First-principles data

| compound | space group | method | average vibrational frequency of the magnesium atoms [1/cm] | average vibrational frequency of the palladium atoms [1/cm] | average vibrational frequency of the oxygen atoms [1/cm] |
|---|---|---|---|---|---|
| PdMg₂O₄ | Cmmm, #65 | DFT-r2SCAN | 313 | 281 | 472 |